Simulation summary

compound & symmetry & system & method & computed E_g [eV] \\
\hline
(100)-oriented ordered Mg0.5Zn0.5Se surface & Pmn21 & 4.1 Å film & HLE17 & 3.73 \\
(11-20)-oriented MgBeZnTe3 surface & P3m1 & 8.5 Å film & HSE06 & 3.03 \\
CsVS3 & P-1 & - & PBEsol & 0.00 \\
(100)-oriented Ta3Mo5 surface & I4mm & 9.0 Å film & HSE06 & 0.00 \\
(11-20)-oriented Nb4InC2Se surface & P-6m2 & 6.5 Å film & HSE06 & 0.00 \\
(110)-oriented cubic HgF2 surface & - & 3.9 Å film & PBEsol & 1.50 \\
(100)-oriented BaBi5 surface & Immm & 5.1 Å film & PBEsol & 0.00 \\
(11-20)-oriented SrCu surface & R-3m & 6.4 Å film & optB88-vdW & 0.00 \\
(10-10)-oriented InGeBr3 surface & R-3 & 8.4 Å film & optB88-vdW & 2.15 \\
(010)-oriented BaYCuSe3 surface & P21/m & 8.2 Å film & MS-PBEl & 1.88 \\
CaMg4Ge3 & P4/mmm & - & optB86b-vdW & 0.00 \\
NaFeO6I & P312 & - & r2SCAN & 0.73 \\
Y2FeCo3 & P63/mmc & (10-10) surface, 13.2 Å film & HSE06 & 0.00 \\
Cu4TeSeS2 & P1 & - & r2SCAN & 0.00 \\
(10-10)-oriented Sc2As surface & P-62m & 6.3 Å film & HSEsol & 0.00 \\
Ba2Pt6GeAs & R-3m & - & HSE06 & 0.00 \\
TiSi3C4 & Cm & (010) surface, 7.8 Å film & HSE06 & 1.87 \\
Sn4PtS8Se2 & Cm & - & HSE06+D3(BJ) & 1.93 \\
(100)-oriented Cu2SiTe3 surface & Imm2 & 4.2 Å film & HSE06 & 1.51 \\
ordered In0.2Ga0.4Al0.4P & I-4m2 & - & HSE06 & 2.08 \\
CaTl2Br4 & C2/m & - & HISS & 4.49 \\
Mg2AgGaSe2S2 & Fmm2 & - & RS-DDH & 3.01 \\
LiTlCl4 & C2/m & atomically thin sheet, 3 layers & LDA & 2.15 \\
InGaSe3 & C2/m & atomically thin sheet, 2 layers & PBEsol+D3(BJ) & 0.90 \\
Na2Li2ZrSO3 & Cm & - & HSE06 & 3.08 \\
(100)-oriented NiZrGeAs surface & P4/nmm & 3.7 Å film & PBEsol+DMFT & 0.00 \\
Al2S2Se & I41md & - & WC & 2.67 \\
RbICl & Cmcm & - & PBEsol & 1.82 \\
(110)-oriented Sc2SbTe surface & P4/mmm & 5.8 Å film & PBEsol & 0.00 \\
NbSn2PtS8 & P2/m & - & r²SCAN+D3(BJ) & 0.00 \\
Nb3GaN & Cmcm & - & PBEsol & 0.00 \\
(001)-oriented Cs3H2F surface & Immm & 13.0 Å film & HSE06 & 2.94 \\